Computed values

layered hexagonal AlN alloyed with Y (33.3% of the cation sublattice), flat layers imposed, clamped to the wurtzite phase's (0001) plane at +3% biaxial strain, one quasi-random Al32Y16N48 cell by HSE06 on r²SCAN+rVV10 geometries (remark: not checked against measurements) → energy above the wurtzite film 187.9 meV per formula unit
interstitial Y in p-OSG (SiCOH), CH3/Si = 2/3, mean over cells' lowest sites by DD-PBE0 on r²SCAN geometries (remark: not checked against measurements; the glass is a bond-switching model) → (2+/+) level relative to the valence band maximum 4.07 eV, (+/0) level relative to the valence band maximum 7.75 eV
ZnInGaO4 (space group R3m), F on O's site, ordered model, (1 Ga + 3 Zn)-coordinated O site, charge +1, no free-carrier scattering, 1e20 defects/cm³ by HSE06 (partly with r²SCAN force constants) + T-matrix and Boltzmann transport (remark: the same calculation in r2SCAN missed its lab check on dopants that give free carriers; the defect's scattering is probably a little low; the real, disordered material conducts heat much less well) → average inverse relaxation time for phonon-defect scattering at 0.5 THz (force-constant change ΔK only) 0.011 ns⁻¹, average inverse relaxation time for phonon-defect scattering at 1 THz (force-constant change ΔK only) 0.28 ns⁻¹
amorphous In-Zn-O with In:Zn = 1:2, O atom (bonded to 4 Zn; 2.83 Å from the defect) at an O vacancy holding one H (charge -1; as H on metal; the missing O was bonded to 4 Zn; nearest metals Zn at 1.7 Å, Zn at 1.7 Å, Zn at 1.9 Å, Zn at 2.3 Å and Zn at 3.2 Å) by DFT-r2SCAN (remark: not checked against measurements; a learned potential made the glass; it may ionize in a larger cell; metals trap two of the electrons, and in HSE06 such forms are almost never as stable as charge +1; without the cell's charged background, about 0.2 eV higher per unit of positive charge; with the core hole its sign may differ) → initial-state ΔBE(O 1s) vs. the O mean in the defect-free film -0.45 eV, initial-state chemical shift of the O 1s XPS binding energy from the same atom's defect-free value -0.04 eV